Computed values

## Be2CdS2Se (Imm2, No. 44), -1.6% uniaxial strain along [100]
r2SCAN results
remark: without LO-TO splitting
highest Γ-point phonon frequency: 561 1/cm

## AuNi7 (Fm-3m, No. 225)
PBEsol results
remark: without LO-TO splitting
highest Γ-point phonon frequency: 310 1/cm